compound & case & theory & remark & C_Q (e²qQ/h) of ¹¹⁵In [MHz] \\
\hline
amorphous In-Zn oxide (In:Zn = 5:1) & In atom (bonded to 6 O; 3.15 Å from the defect) at interstitial H (charge -1; as H on metal; nearest metals In at 1.8 Å, Zn at 1.9 Å, In at 2.8 Å, Zn at 2.9 Å and In at 2.9 Å) & LAK on r2SCAN geometries & such values missed their lab check, which had only other elements; a learned potential made the glass; usually not the lowest form at this charge & -349 \\